bare amorphous HfO2, tetrakis(dimethylamido)hafnium adsorbed on a full inhibitor layer of (dimethylamino)trimethylsilane (bound by SiMe3(NMe2) → SiC3H9* + C2H6N*; 0.8 per nm²), 1.19 nm² cell | transition-state theory on r²SCAN+rVV10 (remark: not checked against measurements; one patch of a glass that a learned potential made; with estimated vibrations) | molecular desorption activation energy from the local Arrhenius slope at 250 °C: 1.97 eV | base-10 logarithm of the Arrhenius A factor for non-dissociative desorption in s⁻¹ at 250 °C: 25.7 | log10 of the rate coefficient for molecular desorption in s⁻¹ at 150 °C: 2.2 | log10 of the rate coefficient for molecular desorption in s⁻¹ at 250 °C: 6.7 | log10 of the rate coefficient for molecular desorption in s⁻¹ at 350 °C: 9.8
bare W(110), isopropoxodimethylaluminium adsorbed on a full inhibitor layer of aniline (bound by aniline → C6H6N* + ½ H2; 2.7 per nm²), less one molecule per cell,, 1.48 nm² cell | transition-state theory on optB88-vdW//r²SCAN+rVV10 (remark: not checked against measurements; with estimated vibrations) | molecular desorption activation energy from the local Arrhenius slope at 250 °C: 1.87 eV | log10 of the rate coefficient for molecular desorption in s⁻¹ at 150 °C: -2.4 | log10 of the rate coefficient for molecular desorption in s⁻¹ at 250 °C: 1.9 | log10 of the rate coefficient for molecular desorption in s⁻¹ at 350 °C: 4.7
clean Co(0001) surface, tricarbonyl(cycloheptatriene)molybdenum adsorbed, 0.84 nm² cell | transition-state theory on rev-vdW-DF2//r²SCAN+rVV10 (remark: this method missed its lab check on desorption) | molecular desorption activation energy from the local Arrhenius slope at 250 °C: 2.64 eV | log10 of the rate coefficient for molecular desorption in s⁻¹ at 150 °C: -10.8 | log10 of the rate coefficient for molecular desorption in s⁻¹ at 250 °C: -4.8 | log10 of the rate coefficient for molecular desorption in s⁻¹ at 350 °C: -0.7 | log10 of the rate coefficient for molecular desorption in s⁻¹ at 450 °C: 2.2
hydroxylated hexagonal La2O3(0001) slab with a surface OH concentration of 10.0 nm⁻², tricarbonyl(trimethylenemethane)ruthenium adsorbed on a full inhibitor layer of butanethiol (bound by BuSH + OH* → C4H9S* + H2O; 5.8 per nm²), less one molecule per cell,, 1.20 nm² cell | transition-state theory on optB88-vdW//r²SCAN+rVV10 (remark: not checked against measurements; the slab has a lower form; the surface has many forms, and lower ones may exist; with estimated vibrations) | molecular desorption activation energy from the local Arrhenius slope at 250 °C: 0.74 eV | log10 of the rate coefficient for molecular desorption in s⁻¹ at 150 °C: 8.7 | log10 of the rate coefficient for molecular desorption in s⁻¹ at 250 °C: 10.4 | log10 of the rate coefficient for molecular desorption in s⁻¹ at 350 °C: 11.5
clean Ru(0001) surface, tricarbonyl(trimethylenemethane)ruthenium adsorbed on a full inhibitor layer of p-toluidine (bound by toluidine → C7H8N* + ½ H2; 1.9 per nm²), less one molecule per cell,, 1.57 nm² cell | transition-state theory on r²SCAN+rVV10 (remark: not checked against measurements; with estimated vibrations) | molecular desorption activation energy from the local Arrhenius slope at 250 °C: 4.03 eV | base-10 logarithm of the Arrhenius A factor for non-dissociative desorption in s⁻¹ at 250 °C: 18.2 | log10 of the rate coefficient for molecular desorption in s⁻¹ at 150 °C: -29.9 | log10 of the rate coefficient for molecular desorption in s⁻¹ at 250 °C: -20.7 | log10 of the rate coefficient for molecular desorption in s⁻¹ at 350 °C: -14.5
a-Ta2O5 (4.7 OH/nm²), bis(cyclopentadienyl)dihydridomolybdenum adsorbed, 1.27 nm² cell | transition-state theory on r²SCAN+rVV10 (remark: not checked against measurements; one patch of a glass that a learned potential made; the slab has a lower form) | molecular desorption activation energy from the local Arrhenius slope at 250 °C: 1.22 eV | base-10 logarithm of the Arrhenius A factor for non-dissociative desorption in s⁻¹ at 250 °C: 17.7 | log10 of the rate coefficient for molecular desorption in s⁻¹ at 150 °C: 3.2 | log10 of the rate coefficient for molecular desorption in s⁻¹ at 250 °C: 6.0 | log10 of the rate coefficient for molecular desorption in s⁻¹ at 350 °C: 7.9 | log10 of the rate coefficient for molecular desorption in s⁻¹ at 450 °C: 9.2
a-Al2O3 (7.2 OH/nm²), trimethylindium adsorbed on a full inhibitor layer of aniline (bound by aniline + OH* → C6H6N* + H2O; 4.5 per nm²), 1.11 nm² cell | transition-state theory on optB88-vdW//r²SCAN+rVV10 (remark: not checked against measurements; one patch of a glass that a learned potential made; the slab has a lower form; with estimated vibrations) | molecular desorption activation energy from the local Arrhenius slope at 250 °C: 0.44 eV | log10 of the rate coefficient for molecular desorption in s⁻¹ at 150 °C: 11.0 | log10 of the rate coefficient for molecular desorption in s⁻¹ at 250 °C: 12.1 | log10 of the rate coefficient for molecular desorption in s⁻¹ at 350 °C: 12.7
disordered RuO2/Ru(0001) with 3.8 OH nm⁻², a stand-in for ruthenium's native oxide, MoCl5 adsorbed on a full inhibitor layer of butanethiol (bound by BuSH + OH* → C4H9S* + H2O; 3.8 per nm²), 1.57 nm² cell | transition-state theory on optB88-vdW//r²SCAN+rVV10 (remark: not checked against measurements; its electronic state is in doubt; one patch of a glass that a learned potential made; the adsorbed precursor is ionized, so this holds only at about one per cell; with estimated vibrations) | molecular desorption activation energy from the local Arrhenius slope at 400 °C: 1.24 eV | log10 of the rate coefficient for molecular desorption in s⁻¹ at 250 °C: 4.9 | log10 of the rate coefficient for molecular desorption in s⁻¹ at 400 °C: 7.6 | log10 of the rate coefficient for molecular desorption in s⁻¹ at 550 °C: 9.2
O-terminated TiN(111) (a complete O layer on the sites of the next N layer, H on a third of the O) carrying the product of O-H* + WF6 → O-WF5* + HF, H2 adsorbed, 0.93 nm² cell | transition-state theory on optB88-vdW//r²SCAN+rVV10 (remark: not checked against measurements) | molecular desorption activation energy from the local Arrhenius slope at 250 °C: 0.03 eV | log10 of the rate coefficient for molecular desorption in s⁻¹ at 150 °C: 11.9 | log10 of the rate coefficient for molecular desorption in s⁻¹ at 250 °C: 12.0 | log10 of the rate coefficient for molecular desorption in s⁻¹ at 350 °C: 12.0 | log10 of the rate coefficient for molecular desorption in s⁻¹ at 450 °C: 12.0
clean Cu(111) surface, AlCl3 adsorbed on a full inhibitor layer of aniline (bound by aniline → C6H6N* + ½ H2; 5.4 per nm²), less one molecule per cell,, 1.48 nm² cell | transition-state theory on optB88-vdW//r²SCAN+rVV10 (remark: not checked against measurements; it binds more strongly between the inhibitors; rates may be too high at low temperature; with estimated vibrations) | molecular desorption activation energy from the local Arrhenius slope at 250 °C: 0.97 eV | log10 of the rate coefficient for molecular desorption in s⁻¹ at 150 °C: 4.9 | log10 of the rate coefficient for molecular desorption in s⁻¹ at 250 °C: 7.1 | log10 of the rate coefficient for molecular desorption in s⁻¹ at 350 °C: 8.6
a-Si3N4 with 4.3 NH2/nm² and 4.3 NH/nm², bis(1-dimethylamino-2-propoxo)copper adsorbed, 2.33 nm² cell | transition-state theory on optB88-vdW//r²SCAN+rVV10 (remark: not checked against measurements; one patch of a glass that a learned potential made; the slab has a lower form) | molecular desorption activation energy from the local Arrhenius slope at 250 °C: 1.37 eV | log10 of the rate coefficient for molecular desorption in s⁻¹ at 150 °C: 2.2 | log10 of the rate coefficient for molecular desorption in s⁻¹ at 250 °C: 5.4 | log10 of the rate coefficient for molecular desorption in s⁻¹ at 350 °C: 7.5 | log10 of the rate coefficient for molecular desorption in s⁻¹ at 450 °C: 9.0
H/Si(110) (1 H on each first-layer Si), bis(cyclopentadienyl)ruthenium adsorbed, 1.25 nm² cell | transition-state theory on optB88-vdW//r²SCAN+rVV10 (remark: not checked against measurements) | molecular desorption activation energy from the local Arrhenius slope at 250 °C: 0.44 eV | log10 of the rate coefficient for molecular desorption in s⁻¹ at 150 °C: 10.8 | log10 of the rate coefficient for molecular desorption in s⁻¹ at 250 °C: 11.8 | log10 of the rate coefficient for molecular desorption in s⁻¹ at 350 °C: 12.5 | log10 of the rate coefficient for molecular desorption in s⁻¹ at 450 °C: 12.9
SiOCH, modeled as methylated amorphous SiO2 with 2.8 Si-CH3 and 1.4 OH per nm², bis(acetylacetonato)dicarbonylruthenium adsorbed on a full inhibitor layer of acetic acid (bound by AcOH + OH* → C2H3O2* + H2O; 0.7 per nm²), 1.45 nm² cell | transition-state theory on ωB97M-V//r²SCAN+rVV10 (remark: not checked against measurements; crowded by its periodic images; one patch of a glass that a learned potential made; the slab may have a lower form; with estimated vibrations) | molecular desorption activation energy from the local Arrhenius slope at 250 °C: 0.93 eV | log10 of the rate coefficient for molecular desorption in s⁻¹ at 150 °C: 7.6 | log10 of the rate coefficient for molecular desorption in s⁻¹ at 250 °C: 9.7 | log10 of the rate coefficient for molecular desorption in s⁻¹ at 350 °C: 11.2
Mo native oxide, modeled as a-MoO3 with 4.1 OH/nm², H2O adsorbed on a full inhibitor layer of pyridine (bound by pyridine → C5H4N* + H*; 2.0 per nm²), 1.46 nm² cell | transition-state theory on optB88-vdW//r²SCAN+rVV10 (remark: r2SCAN+rVV10 missed its lab check on layers' densities and losses; a structure isn't fully relaxed; its electronic state is in doubt; one patch of a glass that a learned potential made) | molecular desorption activation energy from the local Arrhenius slope at 250 °C: 0.41 eV | log10 of the rate coefficient for molecular desorption in s⁻¹ at 150 °C: 10.8 | log10 of the rate coefficient for molecular desorption in s⁻¹ at 250 °C: 11.8 | log10 of the rate coefficient for molecular desorption in s⁻¹ at 350 °C: 12.4 | log10 of the rate coefficient for molecular desorption in s⁻¹ at 450 °C: 12.8
amorphous Si2N2O substrate exposing 1.7 NH2, 3.4 OH and 3.4 NH sites per square nanometer, bis(ethylbenzene)molybdenum adsorbed, 1.18 nm² cell | transition-state theory on rev-vdW-DF2//r²SCAN+rVV10 (remark: not checked against measurements; one patch of a glass that a learned potential made; the slab has a lower form) | molecular desorption activation energy from the local Arrhenius slope at 250 °C: 0.68 eV | log10 of the rate coefficient for molecular desorption in s⁻¹ at 150 °C: 9.9 | log10 of the rate coefficient for molecular desorption in s⁻¹ at 250 °C: 11.4 | log10 of the rate coefficient for molecular desorption in s⁻¹ at 350 °C: 12.5
hydroxylated monoclinic ZrO2(-111), with 4.5 bridging OH per nm², carrying the product of O-H* + Ru(PhEt)(Et-chd) → O-Ru(PhEt)(Et-chd·H)*, H2 adsorbed, 1.33 nm² cell | transition-state theory on HSE06-D3(BJ)//r²SCAN+rVV10 (remark: not checked against measurements) | molecular desorption activation energy from the local Arrhenius slope at 250 °C: 0.14 eV | log10 of the rate coefficient for molecular desorption in s⁻¹ at 150 °C: 12.2 | log10 of the rate coefficient for molecular desorption in s⁻¹ at 250 °C: 12.6 | log10 of the rate coefficient for molecular desorption in s⁻¹ at 350 °C: 12.8 | log10 of the rate coefficient for molecular desorption in s⁻¹ at 450 °C: 12.9
hydroxylated rutile-type SnO2(110) with 4.7 μ1-OH and 4.7 μ2-OH per nm², (cyclopentadienyl)tris(dimethylamido)hafnium adsorbed, 1.29 nm² cell | transition-state theory on r²SCAN+rVV10 (remark: not checked against measurements; an electron probably moves on adsorption; sensitive to the slab's thickness) | molecular desorption activation energy from the local Arrhenius slope at 250 °C: 0.84 eV | base-10 logarithm of the Arrhenius A factor for non-dissociative desorption in s⁻¹ at 250 °C: 19.0 | log10 of the rate coefficient for molecular desorption in s⁻¹ at 150 °C: 8.9 | log10 of the rate coefficient for molecular desorption in s⁻¹ at 250 °C: 10.9 | log10 of the rate coefficient for molecular desorption in s⁻¹ at 350 °C: 12.2 | log10 of the rate coefficient for molecular desorption in s⁻¹ at 450 °C: 13.1
Si0.5Ge0.5(100) surface with each dimer's Si bearing OH and its Ge bearing H, on alternate sides of the dimer row, MoO2Cl2 adsorbed, 1.22 nm² cell | transition-state theory on HSE06-D3(BJ)//r²SCAN+rVV10 (remark: not checked against measurements; a lower, reacted state exists; one random arrangement of the alloy) | molecular desorption activation energy from the local Arrhenius slope at 250 °C: 0.95 eV | log10 of the rate coefficient for molecular desorption in s⁻¹ at 150 °C: 6.4 | log10 of the rate coefficient for molecular desorption in s⁻¹ at 250 °C: 8.5 | log10 of the rate coefficient for molecular desorption in s⁻¹ at 350 °C: 10.0 | log10 of the rate coefficient for molecular desorption in s⁻¹ at 450 °C: 11.0
clean Pt(111) surface, MoCl5 adsorbed on a full inhibitor layer of butanethiol (bound by BuSH → C4H9S* + ½ H2; 5.4 per nm²), 1.67 nm² cell | transition-state theory on optB88-vdW//r²SCAN+rVV10 (remark: not checked against measurements; each molecule is taken to wait as the bound ion; the adsorbed precursor is ionized, so this holds only at about one per cell; with estimated vibrations) | molecular desorption activation energy from the local Arrhenius slope at 400 °C: 1.24 eV | log10 of the rate coefficient for molecular desorption in s⁻¹ at 250 °C: 4.9 | log10 of the rate coefficient for molecular desorption in s⁻¹ at 400 °C: 7.6 | log10 of the rate coefficient for molecular desorption in s⁻¹ at 550 °C: 9.2
model of the native oxide film on cobalt, wurtzite CoO(0001) with bridging OH at a surface density of 5.7 nm⁻², HfCl4 adsorbed on a full inhibitor layer of 3-hexyne (bound by hexyne + H* → C6H11*; 2.8 per nm²), less one molecule per cell,, 1.40 nm² cell | transition-state theory on optB88-vdW//r²SCAN+rVV10 (remark: not checked against measurements; this method nearly closes the oxide's gap; with estimated vibrations) | molecular desorption activation energy from the local Arrhenius slope at 250 °C: 2.87 eV | log10 of the rate coefficient for molecular desorption in s⁻¹ at 150 °C: -16.3 | log10 of the rate coefficient for molecular desorption in s⁻¹ at 250 °C: -9.8 | log10 of the rate coefficient for molecular desorption in s⁻¹ at 350 °C: -5.3
clean Mo(110) surface, (2,4-dimethylpentadienyl)(ethylcyclopentadienyl)ruthenium adsorbed, 1.12 nm² cell | transition-state theory on r²SCAN+rVV10 (remark: crowded by its periodic images; the adsorbed molecule has a nearly broken bond) | molecular desorption activation energy from the local Arrhenius slope at 250 °C: 4.12 eV | base-10 logarithm of the Arrhenius A factor for non-dissociative desorption in s⁻¹ at 250 °C: 18.8 | log10 of the rate coefficient for molecular desorption in s⁻¹ at 150 °C: -30.2 | log10 of the rate coefficient for molecular desorption in s⁻¹ at 250 °C: -20.8 | log10 of the rate coefficient for molecular desorption in s⁻¹ at 350 °C: -14.5 | log10 of the rate coefficient for molecular desorption in s⁻¹ at 450 °C: -9.9
(3 OH + 1 H2O) per 4 top Ga atoms on GaN(0001), MoO2Cl2 adsorbed, 1.05 nm² cell | transition-state theory on rev-vdW-DF2//r²SCAN+rVV10 (remark: not checked against measurements; includes a rearrangement of the surface; the polar slab has an unscreened field; the slab has a lower form) | molecular desorption activation energy from the local Arrhenius slope at 250 °C: 1.09 eV | log10 of the rate coefficient for molecular desorption in s⁻¹ at 150 °C: 6.7 | log10 of the rate coefficient for molecular desorption in s⁻¹ at 250 °C: 9.2 | log10 of the rate coefficient for molecular desorption in s⁻¹ at 350 °C: 10.8 | log10 of the rate coefficient for molecular desorption in s⁻¹ at 450 °C: 12.0
bare Rh(111), MoCl5 adsorbed on a full inhibitor layer of (dimethylamino)trimethylsilane (bound by SiMe3(NMe2) → SiC5H14N* + ½ H2; 2.0 per nm²), less one molecule per cell,, 0.99 nm² cell | transition-state theory on rev-vdW-DF2//r²SCAN+rVV10 (remark: not checked against measurements; its electronic state is in doubt; r2SCAN+rVV10's magnetism here may be an artefact; with estimated vibrations) | molecular desorption activation energy from the local Arrhenius slope at 400 °C: 3.75 eV | log10 of the rate coefficient for molecular desorption in s⁻¹ at 250 °C: -17.7 | log10 of the rate coefficient for molecular desorption in s⁻¹ at 400 °C: -9.6 | log10 of the rate coefficient for molecular desorption in s⁻¹ at 550 °C: -4.5